Simulation summary

* HMDS/bare Ti(0001), molecular adsorption, coverage 0.84 nm⁻²: r2SCAN+rVV10 (remark: the slab's magnetism is unchecked; the slab's magnetism is probably much exaggerated; at best metastable, as a reacted form is lower in r2SCAN+rVV10) work function change upon adsorption -1.21 eV, absolute Hirshfeld spin moment of the adsorbate 0.89 Bohr magnetons